Calculated properties

ωB97M-V/SMD//B3LYP-D4 with no outer waters predicts that the aqueous conversion of [CeCl2(OH)(H2O)4]⁺ (pentagonal bipyramidal, singlet) to [CeCl2(OH)(H2O)3]⁺ (octahedral, singlet) (H₂O(l) used to balance the equation) (remark: not checked against measurements) has a standard Gibbs energy change at 25 °C of 18.6 kJ/mol.
r²SCAN+rVV10//rev-vdW-DF2 predicts that the reaction H2* → 2 H* on Si-terminated tetragonal WSi2(112) precovered with 8.0 Cl per nm² (simulation cell of 1.24 nm² in the surface plane) (remark: the same calculation in rev-vdW-DF2 missed its lab check on clean surfaces' barriers; the surface itself rearranges; the layer has a lower arrangement that the search missed; may include a further rebuilding of the surface; the saddle is mainly another motion than the bond's breaking) has an activation barrier from the adsorbed reactant of 0.63 eV.
LAK on r²SCAN geometries predicts that an O atom (bonded to 1 In and 2 Ga at 1.84 to 2.21 Å) in amorphous multicomponent oxide with In, Ga and Zn cations in a mole ratio of 2:3:1 (sample 7, generated by quenching, no defect introduced) (remark: such values missed their lab check; a learned potential made the glass) has a quadrupole coupling C_Q of ¹⁷O of -2.70 MHz.
rev-vdW-DF2//r²SCAN+rVV10 predicts that the reaction O-H* + O-Zr(NMe2)3* → (O)2Zr(NMe2)2* + HNMe2 (later ligand exchange; following O-H* + Zr(NMe2)4 → O-Zr(NMe2)3* + HNMe2; the grafted Zr is bonded to two O of the surface) on hydroxylated monoclinic HfO2(-111), with 2.3 terminal OH and 2.3 bridging OH per nm² (1.31 nm² cell) (remark: r2SCAN+rVV10 missed its lab check on barriers; other bonds change too; the path ends above the lowest product, and the step's own rise may be far lower) has an overall barrier (largest rise from any state to a later one, desorption included) of 1.73 eV.
r2SCAN meta-GGA predicts that wurtzite Zn0.67Mg0.33O with Ca on 16.7% of the cation sites (stress-free, one quasi-random Zn24Mg16Ca8O48 cell) (remark: not checked against measurements) has a static permittivity perpendicular to c (at fixed strain) of 7.28 and a static permittivity along c (at fixed strain) of 8.87.
r²SCAN on HSE06 geometries predicts that substitutional cobalt on the titanium site in tetragonal strontium titanium oxide (I4/mcm) (charge -1, spin 2, about C1 symmetry, nucleus: O with 1 Ti at 1.87 Å, 1 Co at 2.01 Å and 4 Sr at 2.68 to 2.80 Å, 2.01 Å from the atom with the most spin, mean of 4 alike) (remark: the ground state is unsure; some of the distortion may be the host's own) has a quadrupole coupling eQVzz/h of ¹⁷O of -1.65 MHz and a net spin on the atom (in its Voronoi cell) of 0.090 electrons.
ωB97M-V//ωB97X-D3(BJ) gives the gas-phase reaction AlH(CH3)2 + HBr → Al(CH3)2Br + H2 a reaction enthalpy at 298 K of -158.8 kJ/mol, a Gibbs energy of reaction at 100 °C and 1 bar of -149.2 kJ/mol, a Gibbs energy of reaction at 200 °C and 1 bar of -146.8 kJ/mol, a Gibbs energy of reaction at 300 °C and 1 bar of -144.6 kJ/mol and a Gibbs energy of reaction at 400 °C and 1 bar of -142.5 kJ/mol.
HSE06 + transition-state theory with a kT/h prefactor predicts that a Si dangling bond (backed by two Si and one Ge, a centre of the Pb family) near the interface of SiO2 on Si0.75Ge0.25(001) strained to Si (0.9 Å into the Si0.75Ge0.25 from interface 1, total charge 0, reaction: Si-F + H2O → Si-OH + HF) (remark: one path at one site in one model; the reactants have a lower arrangement; not checked against measurements) has a log10 of the zero-point-corrected forward rate per second (at 125 °C) of 3.3 and a log10 of the zero-point-corrected forward rate per second (at 400 °C) of 7.5.
r²SCAN on HSE06 geometries predicts that Fe on Ga's site next to Ge on Ga's site in beta-Ga2O3 (C2/m) (charge +1, spin 5/2, on the Ga site with 4 O at a mean 1.84 Å and the Ga site with 6 O at a mean 2.00 Å, about C1 symmetry, nucleus: O with 2 Ga at 1.84 to 1.93 Å and 1 Fe at 1.95 Å, 1.95 Å from the atom with the most spin) (remark: in a test radical the isotropic part was over 25% off the all-electron value) has an isotropic ¹⁷O hyperfine coupling a of -15.4 MHz and an axial ¹⁷O hyperfine coupling b (A∥ = a + 2b) of -2.36 MHz.
DFT (PBEsol) gives W substituting for Si at the Σ9 (221)[1-10] symmetric tilt grain boundary in fluorite CoSi2 (one solute atom per 1.27 nm²) (remark: not checked against measurements; the solute relaxes over 1 Å off that site) a segregation energy from a substitutional site in bulk CoSi2 (negative if bound) (most stable site) of -1.06 eV.
rev-vdW-DF2 gives subsurface interstitial O under the Si/Ti-terminated C54-TiSi2(131) surface (axes a < b < c, the most weakly bound atom of an adsorbed layer of 5.4 O atoms/nm² (4 per cell), with the others left on the surface, most stable site 2.15 to 4.3 Å deep) (remark: this method missed its lab check on pure metals) an energy relative to O on the surface of 2.51 eV.
rev-vdW-DF2 gives the reaction Rh(Cp)* → Rh(cyclo[CCHCHCHCH])* + H* on Al/Rh-terminated RhAl(110) precovered with 4.9 AlCl per nm² (simulation cell of 1.01 nm² in the surface plane) (remark: this method missed its lab check on clean surfaces' barriers) an energy of the transition state less that on the clean surface, both relative to the gas of -1.22 eV.
HSE06 hybrid DFT predicts that substitutional carbon on the hafnium site in hafnon (hafnium(IV) silicate) (remark: a charge may not be stable; the host's gap may be too narrow) has a transition level above valence band (+1/0) of 1.14 eV and a transition level below conduction band (+1/0) of 6.11 eV.
rev-vdW-DF2 gives an ordered monolayer of the phosphonic acid C4H11O3P (R-PO(OH)2 → RPO3H* + H*, R = butyl, H* on a surface anion) on unpassivated (110) face of rutile-structured GeO2 (3-molecule cell, 4.2 molecules/nm²) (remark: sensitive to the slab's thickness; not every molecule is bonded to the surface; protons moved, so the layer isn't quite the equation's product) a number of gauche bonds in the tails of 0 per cell, a mean number of bonds to the surface of 1.33 per molecule and a mean bond length from the molecule's O to the surface's Ge of 1.97 Å.
HISS predicts that Pt on In's site in zinc-blende InP (F-43m) (net spin 3 μB at charge 0 and 2 μB at charge -1) (remark: the spin is unsure; such values missed their lab check) has an emission width at 0 K (electron capture at charge 0) of 0.11 eV and an emission width at 0 K (hole capture at charge -1) of 0.14 eV.
HSE06 hybrid DFT gives Al on Si's site next to Cl on C's site in 4H-SiC (P63mc) (4H polytype, charge -1, spin 1/2, on the hexagonal site of C and the quasi-cubic site of Si, about C1 symmetry, nucleus: Si with 3 C at 1.83 to 1.84 Å, 1 Cl at 2.47 Å and 1 Si at 2.63 Å, with the most spin) (remark: the isotropic part lacks core polarization) a principal ²⁹Si hyperfine value (smallest in size) of -82.1 MHz, a principal ²⁹Si hyperfine value (middle in size) of -82.2 MHz and a principal ²⁹Si hyperfine value (largest in size) of -218 MHz.